Mg2CdZnS4 (space group C2/m); PBE; computed band gap: 1.3 eV
CsCl-type LiAg (space group Pm-3m, No. 221); PBE; formation energy: -0.2 eV per atom
MgZnO2 (space group Pmc21); PBEsol; density: 4.261 g/cm³; mean distance to the nearest neighbour: 1.968 Å; lattice constant a: 3.273 Å; lattice constant b: 5.613 Å; lattice constant c: 5.164 Å; mean distance from Mg to its 4 nearest neighbours: 1.970 Å
In6N2P2SbAs (space group P3m1, No. 156), SL with (m, n) = (2, 2); PBE (remark: doubtful: the k-mesh, or the interpolation on it, may be too coarse); mean distance from Sb to its 4 nearest neighbours: 2.824 Å
Li2TaNbO6 (space group R3), 1 + 1 superlattice; GLLB-SC (remark: doubtful); electron effective mass: 1.73 electron masses
hafnium zirconium titanium oxide HfZrTi2O8 (space group C222, No. 21); SevenNet-l3i5+D3(BJ) (machine-learned potential); formation energy: -3.2 eV per atom
MnCdPI (space group P3m1, No. 156); LDA (remark: doubtful: it includes the strain energy of another functional's geometry); formation energy: 0.0 eV per atom
CoNiAsP (space group P-3m1), 2 + 2 superlattice; SevenNet-0 (machine-learned potential); elastic constant C44: 37.67 GPa; Poisson's ratio (Hill average): 0.412; longitudinal speed of sound in a polycrystal: 5.430 km/s; transverse speed of sound in a polycrystal: 2.105 km/s; elastic Debye temperature: 301.4 K